formula, symmetry, theory, remark, highest zone-center phonon frequency [cm⁻¹]
CrNi5, #65, MACE-MPA-0 (machine-learned potential), without LO-TO splitting, 260
ScPdNi4, #216, PBEsol, without LO-TO splitting, 379